Calculated properties

1. h-BN (P6₃/mmc), complex formed by magnesium on the boron site and antisite nitrogen on the boron sublattice, at the measured lattice, charge 0, spin 1/2, about C1 symmetry, nucleus: B with 3 N at 1.43 to 1.47 Å, 2.45 Å from the atom with the most spin: HSE06 (remark: in a test radical the isotropic part was over 25% off the all-electron value) ¹¹B Fermi contact term A_iso -3.10 MHz, A_dip(¹¹B) (A∥ = A_iso + 2A_dip) 0.75 MHz